KCaBN2 [I-4m2] / PET-OMAD-S (machine-learned potential) (remark: doubtful: the cell is unstable against strain in DFT) / C11 45.60 GPa / C12 72.28 GPa / C13 34.67 GPa / C33 53.32 GPa / C44 -1.18 GPa
TaInF6 [Fm-3m] / SevenNet-l3i5 (machine-learned potential) / C11 38.96 GPa / C12 7.92 GPa / C44 0.13 GPa
Sr4Ga2Al [R-3m] / SevenNet-0 (machine-learned potential) / C11 30.80 GPa / C12 25.36 GPa / C13 13.89 GPa / C33 35.29 GPa / C44 8.28 GPa
CsKCdS2 [P3m1] / PBEsol (remark: doubtful: the cell is unstable against strain in DFT) / C11 -156.9 GPa / C12 220.2 GPa / C13 14.18 GPa / C33 32.65 GPa / C44 -26.81 GPa
NaBrF2 [P63/mmc] / BLYP (remark: doubtful: the cell is unstable against strain in DFT) / C11 36.58 GPa / C12 13.26 GPa / C13 20.58 GPa / C33 71.80 GPa / C44 -1.58 GPa
TiPt2 [I4/mmm] / PBEsol (remark: doubtful: the cell is unstable against strain in DFT) / C11 202.9 GPa / C12 283.1 GPa / C13 190.4 GPa / C33 303.7 GPa / C44 88.40 GPa
Ti5Ta [P-62m] / PET-OMat-S (machine-learned potential) (remark: doubtful: the cell is unstable against strain in DFT) / C11 114.4 GPa / C12 150.3 GPa / C13 95.46 GPa / C33 193.8 GPa / C44 21.91 GPa
CaSiAs2 [I-42d] / PET-OMat-S (machine-learned potential) (remark: doubtful: the cell is unstable against strain in DFT) / C11 112.6 GPa / C12 44.84 GPa / C13 34.34 GPa / C33 37.69 GPa / C44 15.93 GPa
Na2TlPSe4 [I-42m] / MACE-MPA-0 (machine-learned potential) / C11 34.24 GPa / C12 13.63 GPa / C13 13.26 GPa / C33 22.45 GPa / C44 3.60 GPa
InBNAs [R3m] / MACE-MPA-0 (machine-learned potential) / C11 111.2 GPa / C12 87.17 GPa / C13 -0.98 GPa / C33 60.14 GPa / C44 -9.96 GPa
PdAgNiSn2 [P3m1] / SevenNet-0 (machine-learned potential) / C11 106.8 GPa / C12 108.7 GPa / C13 81.77 GPa / C33 144.8 GPa / C44 5.88 GPa
Rb2CsNbS4 [I-42m] / PBEsol / C11 25.32 GPa / C12 13.10 GPa / C13 14.29 GPa / C33 11.64 GPa / C44 2.89 GPa
Ca2OTe [I-42d] / PBEsol (remark: doubtful: the cell is unstable against strain in DFT) / C11 115.3 GPa / C12 40.60 GPa / C13 32.80 GPa / C33 43.90 GPa / C44 21.83 GPa
MoInZn2 [P4/mmm] / PBEsol (remark: doubtful: the cell is unstable against strain in DFT) / C11 190.8 GPa / C12 76.40 GPa / C13 55.72 GPa / C33 117.5 GPa / C44 -57.80 GPa
HfInZn [P4/nmm] / PET-MAD-S 1.6 (machine-learned potential) (remark: doubtful: the cell is unstable against strain in DFT) / C11 106.9 GPa / C12 40.37 GPa / C13 57.53 GPa / C33 80.57 GPa / C44 -35.50 GPa
Mo2CrS2Se4 [P3m1] / LDA+U (remark: not the ground state; doubtful) / C11 191.5 GPa / C12 42.57 GPa / C13 12.41 GPa / C33 40.13 GPa / C44 -24.89 GPa
V2Ir3 [I4/mmm] / PET-OMat-S (machine-learned potential) (remark: doubtful: the cell is unstable against strain in DFT) / C11 164.3 GPa / C12 391.9 GPa / C13 208.1 GPa / C33 333.9 GPa / C44 100.6 GPa
YMgLa2 [Fm-3m] / MACE-MPA-0 (machine-learned potential) / C11 36.51 GPa / C12 36.65 GPa / C44 33.49 GPa
PbZn3Se4 [P-43m] / optB88-vdW / C11 58.00 GPa / C12 41.02 GPa
TiRuAl2 [Fm-3m] / PBEsol (remark: doubtful: the cell is unstable against strain in DFT) / C11 136.1 GPa / C12 180.6 GPa / C44 93.96 GPa
RbCaIrH6 [F-43m] / N12 / C11 66.53 GPa / C12 22.04 GPa / C44 -0.13 GPa
InZn2 [I4/mmm] / PET-OMat-S (machine-learned potential) / C11 60.67 GPa / C12 35.33 GPa / C13 31.39 GPa / C33 76.97 GPa / C44 -3.86 GPa
Ba3OTe2 [P-3m1] / SevenNet-0 (machine-learned potential) (remark: doubtful: the cell is unstable against strain in DFT) / C11 6.20 GPa / C12 70.39 GPa / C13 25.51 GPa / C33 59.18 GPa / C44 8.72 GPa
CuInAu2Sn2 [R3m] / MACE-MPA-0 (machine-learned potential) / C11 79.92 GPa / C12 58.68 GPa / C13 54.26 GPa / C33 78.54 GPa / C44 1.42 GPa
CsNaSe [P42/mmc] / r²SCAN (remark: doubtful: the cell is unstable against strain in DFT) / C11 22.27 GPa / C12 17.55 GPa / C13 10.08 GPa / C33 27.10 GPa / C44 -11.81 GPa
Ba2Rh2Zn [R-3m] / PET-OMat-S (machine-learned potential) / C11 69.46 GPa / C12 28.78 GPa / C13 -1.04 GPa / C33 19.01 GPa / C44 -1.06 GPa
YAu2Tl [Fm-3m] / PET-OMat-S (machine-learned potential) / C11 56.79 GPa / C12 62.19 GPa / C44 10.84 GPa
K3NbS4 [I-43m] / PET-OMAD-S (machine-learned potential) (remark: doubtful: the cell is unstable against strain in DFT) / C11 44.24 GPa / C12 4.57 GPa / C44 -7.34 GPa
CsTlO2 [R-3m] / SevenNet-0 (machine-learned potential) / C11 74.40 GPa / C12 74.41 GPa / C13 34.16 GPa / C33 122.3 GPa / C44 20.25 GPa
LiN3 [R-3m] / BLYP+D3(BJ) (remark: doubtful: the cell is unstable against strain in DFT) / C11 70.00 GPa / C12 21.49 GPa / C13 25.88 GPa / C33 210.2 GPa / C44 -1.08 GPa
Ba2AuSi [R3m] / PET-OMAD-S (machine-learned potential) / C11 55.63 GPa / C12 5.41 GPa / C13 0.41 GPa / C33 -0.08 GPa / C44 -0.02 GPa
TaO [P4/nmm] / PBEsol (remark: doubtful: the cell is unstable against strain in DFT) / C11 442.5 GPa / C12 324.7 GPa / C13 175.8 GPa / C33 343.9 GPa / C44 -87.07 GPa